Calculations on an atomically thin sheet of ordered In₀.₅Ga₀.₅S [No. 160] (4L) with PBE+D3(BJ) yield a cleavage energy of 0.3 J/m^2.
With PBE+D3(BJ), we obtain for an atomically thin sheet of CuSnO₂ [No. 99] (number of layers: 1) a cleavage energy of 0.4 J/m^2.
Calculations on an atomically thin sheet of β-gallium(II) telluride (3L) with r2SCAN+D3(BJ) yield a cleavage energy of 0.3 J/m^2.
With PET-OMAD-S+D3(BJ) (machine-learned potential), we obtain for an atomically thin sheet of HfSnS₂Se₂ [No. 6] (2L) a cleavage energy of 0.6 J/m^2.